ordered Mg₀.₇₅Cd₀.₂₅Se (Pmn2₁), temperature: 300; r2SCAN+rVV10; lattice thermal conductivity in its best direction at 300 K by the Boltzmann equation in r2SCAN 6.61 W/(m K); mean lattice thermal conductivity with one isotope of each element at 300 K by the Boltzmann equation in r2SCAN 6.28 W/(m K); share of the heat-carrying phonons' scattering that is by four-phonon collisions at 300 K by the Boltzmann equation in r2SCAN 15.8 %; free path beyond which half of the heat is carried at 300 K by the Boltzmann equation in r2SCAN 100.5 nm; lattice thermal conductivity along a at 300 K by the Boltzmann equation in r2SCAN 6.12 W/(m K); lattice thermal conductivity along b at 300 K by the Boltzmann equation in r2SCAN 5.39 W/(m K)
LaNd₃Ga₄O₁₂ (Pm); r2SCAN meta-GGA; lattice thermal conductivity in its best direction at 300 K by the Boltzmann equation in r2SCAN 6.33 W/(m K)
Ba3MgTa2O9 (P-3m1); r2SCAN meta-GGA; lattice thermal conductivity in its best direction at 300 K by the Boltzmann equation in r2SCAN 6.37 W/(m K)
Hf₂ZrN₄ (Pnma), temperature: 300; r2SCAN meta-GGA; lattice thermal conductivity in its best direction at 300 K by the Boltzmann equation in r2SCAN 11.24 W/(m K); mean lattice thermal conductivity with one isotope of each element at 300 K by the Boltzmann equation in r2SCAN 6.29 W/(m K); share of the heat-carrying phonons' scattering that is by four-phonon collisions at 300 K by the Boltzmann equation in r2SCAN 6.9 %; free path beyond which half of the heat is carried at 300 K by the Boltzmann equation in r2SCAN 14.2 nm; lattice thermal conductivity along a at 300 K by the Boltzmann equation in r2SCAN 3.34 W/(m K); lattice thermal conductivity along b at 300 K by the Boltzmann equation in r2SCAN 11.24 W/(m K)
SrZnAsF (P4/nmm); r2SCAN+rVV10; lattice thermal conductivity in its best direction at 300 K by the Boltzmann equation in r2SCAN 5.42 W/(m K); rise in the lattice thermal conductivity in r2SCAN with dispersion forces at 300 K with one isotope of each element 0.64 %
Bi₄Ta₂O₁₁ (P1̄); r2SCAN meta-GGA; lattice thermal conductivity in its best direction at 300 K by the Boltzmann equation in r2SCAN 1.91 W/(m K)
Lu₃BO₆ (Cmc2₁); r2SCAN meta-GGA; lattice thermal conductivity in its best direction at 300 K by the Boltzmann equation in r2SCAN 7.85 W/(m K)
Ba₂Zn₂Sb₂O (P6₃/mmc); r2SCAN+rVV10; lattice thermal conductivity in its best direction at 300 K by the Boltzmann equation in r2SCAN 3.62 W/(m K)
Al₂SbSe₄ (P4/nnc); r2SCAN+rVV10; lattice thermal conductivity in its best direction at 300 K by the Boltzmann equation in r2SCAN 4.33 W/(m K)
stannite Cu₂ZnSiTe₄; r2SCAN+rVV10; lattice thermal conductivity in its best direction at 300 K by the Boltzmann equation in r2SCAN 10.02 W/(m K)
MgCN₂ (R3̄m), temperature: 300; r2SCAN meta-GGA; lattice thermal conductivity in its best direction at 300 K by the Boltzmann equation in r2SCAN 28.25 W/(m K); mean lattice thermal conductivity with one isotope of each element at 300 K by the Boltzmann equation in r2SCAN 25.78 W/(m K); share of the heat-carrying phonons' scattering that is by four-phonon collisions at 300 K by the Boltzmann equation in r2SCAN 26.2 %; free path beyond which half of the heat is carried at 300 K by the Boltzmann equation in r2SCAN 21.6 nm; lattice thermal conductivity along a at 300 K by the Boltzmann equation in r2SCAN 23.19 W/(m K); lattice thermal conductivity along b at 300 K by the Boltzmann equation in r2SCAN 23.19 W/(m K)
rock-salt MgSe (Fm-3m); r2SCAN meta-GGA; lattice thermal conductivity in its best direction at 300 K by the Boltzmann equation in r2SCAN 10.65 W/(m K)
InAl₂N₃ (Cmc2₁); r2SCAN meta-GGA; lattice thermal conductivity in its best direction at 300 K by the Boltzmann equation in r2SCAN 65.11 W/(m K); rise in the lattice thermal conductivity in r2SCAN at 300 K with one isotope of each element 0.31 %
Ag₂HgSnTe₄ (I4̄), temperature: 300; r2SCAN+rVV10 (remark: without scattering by electrons); lattice thermal conductivity in its best direction at 300 K by the Boltzmann equation in r2SCAN 0.62 W/(m K); mean lattice thermal conductivity with one isotope of each element at 300 K by the Boltzmann equation in r2SCAN 0.59 W/(m K); lattice thermal conductivity along a at 300 K by the Boltzmann equation in r2SCAN 0.62 W/(m K); lattice thermal conductivity along b at 300 K by the Boltzmann equation in r2SCAN 0.62 W/(m K); lattice thermal conductivity along c at 300 K by the Boltzmann equation in r2SCAN 0.53 W/(m K)
CsNaHfTe₃ (C2/c); r2SCAN meta-GGA; lattice thermal conductivity in its best direction at 300 K by the Boltzmann equation in r2SCAN 0.66 W/(m K)
SrIn2O4 (Pnma); r2SCAN meta-GGA; lattice thermal conductivity in its best direction at 300 K by the Boltzmann equation in r2SCAN 10.52 W/(m K)
spinel ZnIn₂O₄; r2SCAN meta-GGA; lattice thermal conductivity in its best direction at 300 K by the Boltzmann equation in r2SCAN 18.20 W/(m K)
Sr₂CaLa₂Zr₃O₁₂ (P1); r2SCAN meta-GGA; lattice thermal conductivity in its best direction at 300 K by the Boltzmann equation in r2SCAN 1.76 W/(m K)
BaSe₂S (P4̄2₁m); r2SCAN meta-GGA; lattice thermal conductivity in its best direction at 300 K by the Boltzmann equation in r2SCAN 1.12 W/(m K)
SrCuScTe₃ (Cmcm); r2SCAN+rVV10; lattice thermal conductivity in its best direction at 300 K by the Boltzmann equation in r2SCAN 2.76 W/(m K)
Hf₂(CN₂)N₂ (P3̄m1); r2SCAN meta-GGA; lattice thermal conductivity in its best direction at 300 K by the Boltzmann equation in r2SCAN 3.84 W/(m K); rise in the lattice thermal conductivity in r2SCAN at 300 K with one isotope of each element 0.23 %
α-Rh₂O₃, temperature: 300, grain: 20; r2SCAN meta-GGA; lattice thermal conductivity in its best direction at 300 K by the Boltzmann equation in r2SCAN 67.10 W/(m K); mean lattice thermal conductivity with one isotope of each element at 300 K by the Boltzmann equation in r2SCAN 66.16 W/(m K); share of the heat-carrying phonons' scattering that is by four-phonon collisions at 300 K by the Boltzmann equation in r2SCAN 2.0 %; free path beyond which half of the heat is carried at 300 K by the Boltzmann equation in r2SCAN 167.9 nm; lattice thermal conductivity along a at 300 K by the Boltzmann equation in r2SCAN 65.62 W/(m K); lattice thermal conductivity along b at 300 K by the Boltzmann equation in r2SCAN 65.62 W/(m K)
AgCd₂InS₄ (Pmn2₁), temperature: 300; r2SCAN+rVV10; lattice thermal conductivity in its best direction at 300 K by the Boltzmann equation in r2SCAN 1.95 W/(m K); mean lattice thermal conductivity with one isotope of each element at 300 K by the Boltzmann equation in r2SCAN 1.89 W/(m K); share of the heat-carrying phonons' scattering that is by four-phonon collisions at 300 K by the Boltzmann equation in r2SCAN 32.9 %; free path beyond which half of the heat is carried at 300 K by the Boltzmann equation in r2SCAN 40.3 nm; lattice thermal conductivity along a at 300 K by the Boltzmann equation in r2SCAN 1.80 W/(m K); lattice thermal conductivity along b at 300 K by the Boltzmann equation in r2SCAN 1.88 W/(m K)
ordered Sc₀.₂₅In₀.₇₅N (Cm); r2SCAN meta-GGA; lattice thermal conductivity in its best direction at 300 K by the Boltzmann equation in r2SCAN 63.32 W/(m K)
BaIn₂Sb₄ (Pnma); r2SCAN+rVV10; lattice thermal conductivity in its best direction at 300 K by the Boltzmann equation in r2SCAN 1.60 W/(m K)
ν-DyBO₃; r2SCAN meta-GGA; lattice thermal conductivity in its best direction at 300 K by the Boltzmann equation in r2SCAN 4.17 W/(m K)
MgBeS₂ (I4̄2d); r2SCAN meta-GGA; lattice thermal conductivity in its best direction at 300 K by the Boltzmann equation in r2SCAN 25.52 W/(m K)
polar orthorhombic HfO₂ (Pca2₁), temperature: 300, grain: 1; r2SCAN meta-GGA; lattice thermal conductivity in its best direction at 300 K by the Boltzmann equation in r2SCAN 12.35 W/(m K); mean lattice thermal conductivity with one isotope of each element at 300 K by the Boltzmann equation in r2SCAN 11.06 W/(m K); share of the heat-carrying phonons' scattering that is by four-phonon collisions at 300 K by the Boltzmann equation in r2SCAN 2.8 %; free path beyond which half of the heat is carried at 300 K by the Boltzmann equation in r2SCAN 44.7 nm; lattice thermal conductivity along a at 300 K by the Boltzmann equation in r2SCAN 10.27 W/(m K); lattice thermal conductivity along b at 300 K by the Boltzmann equation in r2SCAN 10.43 W/(m K) [expt.: HfO2 (monoclinic, P21/c): thermal conductivity = 1.67 W/(m K) (311 K)]
CuCd₂AlTe₄ (I4̄), temperature: 300; r2SCAN+rVV10; lattice thermal conductivity in its best direction at 300 K by the Boltzmann equation in r2SCAN 4.69 W/(m K); mean lattice thermal conductivity with one isotope of each element at 300 K by the Boltzmann equation in r2SCAN 4.61 W/(m K); share of the heat-carrying phonons' scattering that is by four-phonon collisions at 300 K by the Boltzmann equation in r2SCAN 21.0 %; free path beyond which half of the heat is carried at 300 K by the Boltzmann equation in r2SCAN 166.5 nm; lattice thermal conductivity along a at 300 K by the Boltzmann equation in r2SCAN 4.69 W/(m K); lattice thermal conductivity along b at 300 K by the Boltzmann equation in r2SCAN 4.69 W/(m K)
Mg₃MoN₄ (Pmn2₁); r2SCAN meta-GGA; lattice thermal conductivity in its best direction at 300 K by the Boltzmann equation in r2SCAN 43.18 W/(m K)
Cu₂CdSiTe₂S₂ (C2); r2SCAN meta-GGA; lattice thermal conductivity in its best direction at 300 K by the Boltzmann equation in r2SCAN 3.91 W/(m K)
CuTaO₃ (C2/m); r2SCAN meta-GGA; lattice thermal conductivity in its best direction at 300 K by the Boltzmann equation in r2SCAN 5.05 W/(m K)